{"compound": "gallium zinc oxide (amorphous, 1 Ga per 1 Zn)", "system": "Ga atom (bonded to 4 O; 3.85 Å from the defect) at interstitial H (charge -1; as a hydroxyl; nearest metals Zn at 2.5 Å, Zn at 2.6 Å, Zn at 3.0 Å, Ga at 3.0 Å and Zn at 3.2 Å)", "method": "r²SCAN", "remark": "such values missed their lab check; a learned potential made the glass; metals trap two of the electrons", "⁷¹Ga C_Q [MHz]": 6.4, "EFG asymmetry parameter η": 0.81}
{"compound": "indium gallium oxide (amorphous, 1 In per 5 Ga)", "system": "Ga atom (bonded to 4 O at 1.82 to 1.85 Å), defect-free, quenched sample 8", "method": "r²SCAN", "remark": "such values missed their lab check; a learned potential made the glass", "⁷¹Ga C_Q [MHz]": -10.6, "EFG asymmetry parameter η": 0.15}
{"compound": "amorphous indium gallium zinc oxide with an atomic ratio of In:Ga:Zn = 2:3:1", "system": "Ga atom (bonded to 4 O; 3.40 Å from the defect) at an O vacancy (charge +2; the missing O was bonded to 2 In and 1 Ga; nearest metals In at 2.1 Å, In at 2.4 Å, Ga at 2.8 Å, Ga at 3.1 Å and Zn at 3.3 Å)", "method": "r²SCAN", "remark": "such values missed their lab check; a learned potential made the glass; includes a lasting rearrangement of the glass", "⁷¹Ga C_Q [MHz]": 16.0, "EFG asymmetry parameter η": 0.77}